{"compound": "amorphous ZnSnO3", "system": "reaction Sn-O + HF → Sn-F + H-O of one molecule with one Sn-O bond, at the bond with the lowest transition state found", "method": "r2SCAN on r2SCAN+rVV10 geometries", "remark": "barely checked against measurements; a learned potential made the glass; probably about 0.2 eV too low, to judge by coupled cluster on molecules; the search is unsure in glasses with a metal; the molecule may have easier ways to react; the attacked bond doesn't fully break", "activation barrier ΔE‡ referenced to the molecule's most stable precursor state at the bond [eV]": 0.25}
{"compound": "otherwise H-covered GaN(0001)", "system": "reaction H2O(g) + Cl* → OH* + HCl(g) (exchange with a surface group; the molecule's H atom bonds to the surface group's Cl atom, and the rest of the molecule stays on the surface) at a surface Ga atom, H on three top atoms in four, a neighbouring Ga bears H, 1.05 nm² cell", "method": "HSE06-D3(BJ)//r2SCAN+rVV10", "remark": "not checked against measurements; no saddle was found", "surface reaction barrier from the adsorbed reactant, E_act [eV]": 2.52}
{"compound": "otherwise H-covered Ge(110)", "system": "reaction Ga(C2H5)3(g) → Ga(C2H5)2* + C2H5* (dissociative adsorption) at two bonded surface atoms (bare Ge and bare Ge), 1.36 nm² cell", "method": "HSE06-D3(BJ)//r2SCAN+rVV10", "remark": "r2SCAN+rVV10 missed its lab check on barriers; a lower path may exist", "surface reaction barrier from the adsorbed reactant, E_act [eV]": 0.17, "ΔETS with reactants at infinite separation as reference [eV]": -0.77, "activation energy for the back reaction [eV]": 1.59, "ΔE‡_overall, largest rise from any state to a subsequent one [eV]": 0.17}
{"compound": "β-Si3N4(0001) terminated with 6.0 NH2 and 6.0 NH groups per nm²", "system": "reaction N-H* + GeF4 → N-GeF3* + HF (first ligand exchange), cell area 1.50 nm²", "method": "r2SCAN+rVV10", "remark": "this method missed its lab check on barriers", "E(TS) − E(adsorbed reactants) [eV]": 1.03, "saddle-point energy relative to the reactant asymptote [eV]": -0.55, "reverse barrier height measured from the adsorbed product state [eV]": 0.16, "effective activation barrier E_eff (maximum height of any state above any preceding state, desorption included) [eV]": 1.21}
{"compound": "(0001) face of alpha-quartz SiO2 bearing 9.7 geminal silanols per square nanometer", "system": "etch step (*O)SiF3 + H(g) → *O• + SiHF3(g) (H• breaking the last Si-O back bond, from the Si side; once the site has reacted with 1 HF), cell area 1.44 nm²", "method": "HSE06-D3(BJ)//r2SCAN+rVV10", "remark": "this method missed its lab check on barriers; a lower path may exist; semilocal DFT tends to lower or remove radicals' barriers", "E(TS) − E(adsorbed reactants) [eV]": 1.85, "saddle-point energy relative to the separated-reactant asymptote [eV]": 1.84, "activation energy of the reverse reaction starting from the adsorbed products [eV]": 0.16, "ΔE_overall (maximum of later-state minus earlier-state energy, incl. desorption) [eV]": 2.10}
{"compound": "clean InAs(001)-β2(2×4)", "system": "reaction H2O(g) → OH* + H* (dissociative adsorption; OH goes to the In atom and H to the As atom) at a threefold atom at the trench's edge and the dimer atom that it bears (bare In and bare As), 2.96 nm² cell", "method": "rev-vdW-DF2//r2SCAN+rVV10", "remark": "r2SCAN+rVV10 missed its lab check on barriers", "surface reaction barrier from the adsorbed reactant, E_act [eV]": 1.31, "ΔETS with reactants at infinite separation as reference [eV]": 0.68, "activation energy for the back reaction [eV]": 0.69}
{"compound": "β-ZrF4(100) slab with one ZrF4 unit added", "system": "ligand transfer F* + AlCl(CH3)2 → Cl* + AlF(CH3)2, which hands Cl to the added Zr atom (originally bonded to 6 F; already with 2 Cl in place of as many F), 1.54 nm² supercell", "method": "rev-vdW-DF2//r2SCAN+rVV10", "remark": "r2SCAN+rVV10 missed its lab check on barriers; a higher saddle may lie on the way; a lower path may exist; the barrier may be largely the molecule's release from another site", "forward activation barrier starting from the adsorbed reactant [eV]": 1.04, "saddle-point energy relative to the separated reactants [eV]": -0.38, "activation energy of the reverse reaction, measured from the adsorbed products [eV]": 0.42, "max_(i<j) (Ej − Ei) along the reaction path, including desorption [eV]": 1.54}
{"compound": "fluorinated α-Al2O3(0001), θ(F) = 15.3 nm⁻²", "system": "ligand transfer F* + Al(CH3)3 → CH3* + AlF(CH3)2, which hands CH3 to a top Al atom (originally bonded to 3 O and 3 F; already with 1 CH3 in place of as many F), 1.37 nm² supercell", "method": "rev-vdW-DF2//r2SCAN+rVV10", "remark": "r2SCAN+rVV10 missed its lab check on barriers; a surface atom is also pulled from its site; other bonds change too", "forward activation barrier starting from the adsorbed reactant [eV]": 2.03, "saddle-point energy relative to the separated reactants [eV]": 1.65, "activation energy of the reverse reaction, measured from the adsorbed products [eV]": 1.45}
{"compound": "Si(001) 2×1 surface without co-adsorbates", "system": "reaction SbH2* → SbH* + H* (decomposition of an adsorbed fragment; the group's H moves to a surface Si atom that is three or more bonds from its site, and its Sb atom bonds to a surface Si atom that is bonded to its site) at the two atoms of one dimer (Si-SbH2 and Si-H), 2.36 nm² supercell", "method": "HSE06-D3(BJ)//r2SCAN+rVV10", "remark": "r2SCAN+rVV10 missed its lab check on barriers; a bare dimer is flat rather than buckled in some state; a spin crossing wasn't calculated; its electronic state is in doubt; the forward barrier counts from a state in which a bond has already changed", "Ea (relative to an intermediate) [eV]": 0.74, "reverse barrier (largest rise from a minimum to a saddle) [eV]": 0.75}
{"compound": "hydroxylated m-HfO2(-111) (2.3 terminal OH nm⁻², 2.3 bridging OH nm⁻²)", "system": "reaction O-H* + GaCl3 → O-GaCl2* + HCl (first ligand exchange), cell area 1.31 nm²", "method": "rev-vdW-DF2//r2SCAN+rVV10", "remark": "r2SCAN+rVV10 missed its lab check on barriers; a higher saddle may lie on the way", "E(TS) − E(adsorbed reactants) [eV]": 1.26, "saddle-point energy relative to the reactant asymptote [eV]": -1.08, "reverse reaction barrier, measured from an intermediate [eV]": 0.77, "effective activation barrier E_eff (maximum height of any state above any preceding state, desorption included) [eV]": 1.28}
{"compound": "bare (110) facet of InP", "system": "etch step (*F)(*P)(*PF)2InF2 → the surface without it + InF3(g) (InF3 leaving; once the site has reacted with 3 F2), 1.47 nm² supercell", "method": "r2SCAN+rVV10", "remark": "not checked against measurements; a lower path may exist; it's only for a move to another site; the saddle may be that of another motion", "barrier height [eV]": 0.71, "barrier for the reverse step, starting from an intermediate [eV]": 0.69}
{"compound": "otherwise clean (10-10)-oriented InN surface", "system": "reaction NH3(g) + Cl* → NH2* + HCl(g) (exchange with a surface group; the molecule's H atom bonds to the surface group's Cl atom, and the rest of the molecule stays on the surface) at a surface In atom, next to an H-covered N atom, in-plane cell area 1.61 nm²", "method": "r2SCAN+rVV10", "remark": "not checked against measurements; a higher saddle may lie on the way; the barrier may be largely the molecule's release from another site; the products lie above the transition state; the saddle covers only part of the step; the saddle may be that of another motion", "surface reaction barrier from the adsorbed reactant, E_act [eV]": 1.31, "ΔETS with reactants at infinite separation as reference [eV]": -0.41, "ΔE‡_overall, largest rise from any state to a subsequent one, desorption step included [eV]": 2.70}
{"compound": "bare bixbyite Y2O3(111)", "system": "etch step *Y + *OH + HCl(g) → *Y-Cl + H2O(g) (HCl turning OH into H2O; once the site has reacted with 1 HCl), 1.94 nm² cell", "method": "rev-vdW-DF2//r2SCAN+rVV10", "remark": "not checked against measurements", "E(TS) − E(adsorbed reactants) [eV]": 0.51, "saddle-point energy relative to the separated-reactant asymptote [eV]": 0.19, "activation energy of the reverse reaction starting from the adsorbed products [eV]": 1.08, "ΔE_overall (maximum of later-state minus earlier-state energy, incl. desorption) [eV]": 0.54}
{"compound": "fluorinated bixbyite In2O3(111), F areal density 3.4 × 10¹⁴ cm⁻²", "system": "ligand transfer F* + Si(CH3)3(NMe2) → NMe2* + SiF(CH3)3, which hands NMe2 to a top In atom (originally bonded to 3 O and 3 F), 1.78 nm² supercell", "method": "rev-vdW-DF2//r2SCAN+rVV10", "remark": "r2SCAN+rVV10 missed its lab check on barriers; a higher saddle may lie on the way; the barrier may be largely the molecule's release from another site; the reagent may bind far more strongly at the surface's O", "forward activation barrier starting from the adsorbed reactant [eV]": 1.79}
{"compound": "otherwise clean (110)-oriented InSb surface", "system": "reaction C2H5* → H* + C2H4(g) (β-hydride elimination; the group's β H atom goes to a surface Sb atom that is three or more bonds from its site) at two bonded surface atoms (In-C2H5 and bare Sb), 1.80 nm² supercell", "method": "rev-vdW-DF2//r2SCAN+rVV10", "remark": "not checked against measurements", "activation barrier, largest rise from a minimum to a saddle [eV]": 1.54, "reverse reaction barrier relative to the adsorbed product state [eV]": 0.17, "ΔE‡_overall, largest rise from any state to a subsequent one, desorption step included [eV]": 1.54}
{"compound": "otherwise clean (110)-oriented AlAs surface", "system": "reaction Ga(C2H5)2* → GaC2H5* + H* + C2H4(g) (β-hydride elimination; the group's β H atom goes to a surface Al atom that is three or more bonds from its site) at two bonded surface atoms (Al-H and As-Ga(C2H5)2), 1.36 nm² supercell", "method": "ωB97M-V//r2SCAN+rVV10", "remark": "not checked against measurements", "forward activation energy [eV]": 1.54, "reverse reaction barrier relative to the adsorbed product state [eV]": 0.74, "ΔE‡_overall, largest rise from any state to a subsequent one, desorption step included [eV]": 1.54}
{"compound": "InF3 surface with (01-12) orientation", "system": "ligand transfer F* + HBr → Br* + HF, which hands Br to a top In atom (originally bonded to 6 F), 1.17 nm² supercell", "method": "rev-vdW-DF2//r2SCAN+rVV10", "remark": "r2SCAN+rVV10 missed its lab check on barriers", "forward activation barrier starting from the adsorbed reactant [eV]": 0.09, "saddle-point energy relative to the separated reactants [eV]": -0.23, "activation energy of the reverse reaction, measured from the adsorbed products [eV]": 0.83}
{"compound": "LiF surface with (100) orientation", "system": "ligand transfer F* + SiI(CH3)3 → I* + SiF(CH3)3, which hands I to a top Li atom (originally bonded to 5 F), 1.18 nm² supercell", "method": "HSE06-D3(BJ)//r2SCAN+rVV10", "remark": "r2SCAN+rVV10 missed its lab check on barriers", "forward activation barrier starting from the adsorbed reactant [eV]": 1.33, "saddle-point energy relative to the separated reactants [eV]": 0.68, "activation energy of the reverse reaction, measured from the adsorbed products [eV]": 0.95}
{"compound": "non-crystalline GeSe", "system": "reaction Ge-Se + HF → Ge-F + H-Se of one molecule with one Ge-Se bond, one representative reaction site, 2.37 Å bond, target Ge linked to 2 Se and 2 Ge, leaving-group Se linked to 2 Ge at 107° to that bond", "method": "r2SCAN on r2SCAN+rVV10 geometries", "remark": "barely checked against measurements; a learned potential made the glass; other bonds change too; probably about 0.2 eV too low, to judge by coupled cluster on molecules", "activation barrier ΔE‡ referenced to the molecule's most stable precursor state at the bond [eV]": 0.80}
{"compound": "ZnO(0001) (wurtzite, hydroxylated, 5.6 bridging OH per nm²)", "system": "reaction O-H* + SnCl4 → O-SnCl3* + HCl (first ligand exchange), cell area 1.08 nm²", "method": "r2SCAN+rVV10", "remark": "this method missed its lab check on barriers; other bonds change too; the polar slab has an unscreened field", "ΔE‡ from an intermediate [eV]": 1.49, "saddle-point energy relative to the reactant asymptote [eV]": -2.01, "reverse reaction barrier, measured from an intermediate [eV]": 1.14, "effective activation barrier E_eff (maximum height of any state above any preceding state, desorption included) [eV]": 2.15}
{"compound": "hydroxylated (001) surface of monoclinic ZrO2, bearing 7.5 bridging OH groups per square nanometre", "system": "reaction O-H* + AlCl3 → O-AlCl2* + HCl (first ligand exchange), 1.07 nm² supercell", "method": "HSE06-D3(BJ)//r2SCAN+rVV10", "remark": "r2SCAN+rVV10 missed its lab check on barriers; a higher saddle may lie on the way; a lower path may exist", "surface reaction barrier from the adsorbed reactant, E_act [eV]": 0.99, "ΔETS with reactants at infinite separation as reference [eV]": -2.01, "reverse barrier relative to an intermediate state [eV]": 1.07, "ΔE‡_overall, largest rise from any state to a subsequent one, desorption step included [eV]": 0.99}
{"compound": "Nb(110) at zero adsorbate coverage", "system": "etch step CF4(g) → CF (on 3 Nb) + 3 F (each on 3 Nb) (CF4 breaking its C-F bond), 1.23 nm² supercell", "method": "r2SCAN+rVV10", "remark": "not checked against measurements", "forward activation barrier starting from the adsorbed reactant [eV]": 0.86, "saddle-point energy relative to the separated reactants [eV]": 0.68, "energy barrier for the back reaction [eV]": 8.23, "max_(i<j) (Ej − Ei) along the reaction path [eV]": 0.86}
{"compound": "AlN(10-10), with one NH2 on each top Al and one H on each top N", "system": "reaction N-AlMe(OiPr)* + NH2 → N-Al(OiPr)(CH2)* + NH3 (hydrogen abstraction by a radical; following N-H* + AlMe2(OiPr) → N-AlMe(OiPr)* + CH4; the grafted Al is bonded to one N and one NH2 of the surface), 0.93 nm² cell", "method": "r2SCAN+rVV10", "remark": "not checked against measurements", "E(TS) − E(adsorbed reactants) [eV]": 0.36}
{"compound": "bare Co(0001)", "system": "reaction TaCl5 → TaCl4* + Cl* (dissociative adsorption), 0.84 nm² cell", "method": "rev-vdW-DF2//r2SCAN+rVV10", "remark": "r2SCAN+rVV10 missed its lab check on barriers", "surface reaction barrier from the adsorbed reactant, E_act [eV]": 0.09, "ΔETS with reactants at infinite separation as reference [eV]": -2.57, "activation energy for the back reaction [eV]": 0.37}
{"compound": "bare rutile GeO2(110)", "system": "etch step NF3(g) → F (on 1 Ge) + NF2 (on 1 O) (NF3 breaking its N-F bond), 1.07 nm² cell", "method": "rev-vdW-DF2//r2SCAN+rVV10", "remark": "not checked against measurements; sensitive to the slab's thickness", "E(TS) − E(adsorbed reactants) [eV]": 0.25, "saddle-point energy relative to the separated-reactant asymptote [eV]": -0.04, "energy barrier for the reverse reaction [eV]": 1.50, "effective activation energy Ea,eff (greatest rise from any state to any later state) [eV]": 0.25}